Computed values

| crystal | space group | functional | result |
|---|---|---|---|
| Ir2Si3Te3 | R-3, No. 148 | r²SCAN+D4 | density 8.23 g/cm³; energy above competing phases 8 meV/atom |
| Sr2Th4H13 | Pmmm, No. 47 | r²SCAN | density 7.29 g/cm³; energy above competing phases 3 meV/atom; cohesive energy 3.63 eV/atom; states at Fermi level 0.20 per eV per atom |
| LaCu2InO5 | Pnma, No. 62 | r²SCAN | density 6.99 g/cm³; energy above competing phases 53 meV/atom; cohesive energy 4.99 eV/atom |
| Cd3Be2O5 | P21/c | r²SCAN | density 6.76 g/cm³; energy above competing phases 33 meV/atom; cohesive energy 4.41 eV/atom |
| CuCoInO4 | P-1, No. 2 | r²SCAN+U | density 6.11 g/cm³; energy above competing phases 187 meV/atom |
| Sr2YAlO5 | P2_1/c, No. 14 | r²SCAN | density 4.66 g/cm³; energy above competing phases 5 meV/atom; cohesive energy 6.21 eV/atom |
| Ta3Fe2Si | Fd-3m, No. 227 | r²SCAN | density 13.00 g/cm³; energy above competing phases 52 meV/atom; cohesive energy 6.62 eV/atom; states at Fermi level 0.54 per eV per atom |
| Ir2WO7 | P2_1/c, No. 14 | r²SCAN+rVV10 | density 9.87 g/cm³; energy above competing phases 79 meV/atom; cohesive energy 5.80 eV/atom; states at Fermi level 0.28 per eV per atom |